{"formula": "Ti5NbNi4", "sg": "P4/m, tetragonal", "xc": "r²SCAN", "bulk modulus K [GPa]": 161}
{"formula": "NaLiS", "sg": "P4/nmm, tetragonal", "xc": "r²SCAN+rVV10", "bulk modulus K [GPa]": 37}